Task: estimate the r²SCAN result for an O vacancy with 2 La substituting for 2 neighboring Hf near the a-HfO$_{2}$/a-In$_{2}$O$_{3}$ interface (5.4 Å into the amorphous HfO2 from interface 1) (remark: one site in one model; a metastable level in HSE06; the same calculation in HSE06 missed its lab check).
Answer: E$_{t}$ − E$_{v}$ (+2/+1), a-In$_{2}$O$_{3}$ 0.80 eV and E$_{t}$ − E$_{v}$ (+1/0), a-In$_{2}$O$_{3}$ 0.07 eV